Calculated properties

Formula, Space group, Case, Theory, Remark, Substitutional energy [eV]
Hf2InN, P63/mmc, "W substituting for Hf, 1 in 16", PET-OMAD-S (machine-learned potential), -, 2.57
Co2GeMn, Fm-3m, "substitutional aluminum impurity at the manganese site, 1 out of 8", optB86b-vdW, doubtful: it includes the strain energy of another functional's geometry, -0.48
Rb2Cu2ZrS4, P-1, "Ra substituting for Rb, 1 in 6", PBEsol, -, -0.84
AlCr5V6, C2/m, "substitutional titanium impurity at the vanadium site (next to 1 Al, 7 Cr and 6 V), 1 out of 12", r²SCAN-L, doubtful: it includes the strain energy of another functional's geometry, 0.31
Zn3Se2Te, I-4m2, "S substituting for Se, 1 in 10", vdW-DF3-opt2, doubtful: it includes the strain energy of another functional's geometry, -0.34
Fr2TaCl6, Fm-3m, "Br substituting for Cl, 1 in 24", OFR2, doubtful: it includes the strain energy of another functional's geometry, 0.35
Cl2Hg5O4, Ibam, "substitutional nitrogen impurity at the oxygen site, 1 out of 16", HSE06, -, 3.41
NiGaSn, F-43m, "Ge substituting for Ga, 1 in 8", PBEsol, -, 0.25
In2Ni9Sn, P4/mmm, "substitutional zinc impurity at the nickel site (site 1 of 4), 1 out of 36", MACE-MPA-0 (machine-learned potential), -, 0.12
La8Rh5Ag, I-4, "Zr substituting for La (next to 1 Ag and 2 Rh), 1 in 16", r²SCAN, doubtful, 0.64
Ti4W4C5, R3m, "P substituting for C (site 2 of 3), 1 in 10", LDA, doubtful: it includes the strain energy of another functional's geometry, 1.87
MnSe4Y2, I4_1/amd, "substitutional iron impurity at the manganese site, 1 out of 4", MACE-MPA-0 (machine-learned potential), -, 1.31
Pd5SiZn2, Pbam, "substitutional copper impurity at the zinc site, 1 out of 8", MACE-MPA-0 (machine-learned potential), -, 0.89
Y8P3Te4Se, R-3m, "Lu substituting for Y (next to 3 P and 3 Te), 1 in 16", r²SCAN+SOC, doubtful: it includes the strain energy of another functional's geometry, 0.39
magnesium acetylide (MgC2), P4_2/mnm, "substitutional cadmium impurity at the magnesium site, 1 out of 16", PBEsol, -, 1.99
Ge2RuV5, P-4m2, "substitutional iron impurity at the ruthenium site, 1 out of 4", OFR2, doubtful: it includes the strain energy of another functional's geometry, 0.65
Pb3Se4Sn, Pmn2_1, "substitutional antimony impurity at the lead site (site 1 of 2), 1 out of 12", PET-OMat-S (machine-learned potential), -, 1.01
MoSi8V2W, P2/m, "substitutional gallium impurity at the silicon site (next to 1 Mo, 5 Si, 2 V and 2 W), 1 out of 16", PET-MAD-S 1.6 (machine-learned potential), -, 0.76
CoCuIn3, P3m1, "substitutional aluminum impurity at the indium site (next to 3 Co and 3 Cu), 1 out of 18", PBEsol, -, -0.60
Ga4Ir3Pt, P4/mmm, "substitutional zinc impurity at the gallium site (14-fold site), 1 out of 16", r²SCAN, -, 0.12
Cu2Ga2ScY, P-3m1, "substitutional tantalum impurity at the scandium site, 1 out of 6", optPBE-vdW, doubtful: it includes the strain energy of another functional's geometry, 1.51
BaSi2-type barium digermanide, -, "substitutional thallium impurity at the germanium site (site 1 of 3), 1 out of 32", SevenNet-l3i5 (machine-learned potential), -, 0.63
GaIn6P7, P1, "substitutional sulfur impurity at the phosphorus site (site 2 of 4), 1 out of 14", MACE-MPA-0 (machine-learned potential), -, -0.34
Y2AuCuSi2, P-6m2, "Ni substituting for Cu, 1 in 4", PET-OMat-S (machine-learned potential), -, -0.32